At the MACE-MPA-0+D3(BJ) (machine-learned potential) level, the InO₃Sc (100) surface (space group C2/m, No. 12) (5.7 Å film) shows a specific surface energy of 1.13 J/m².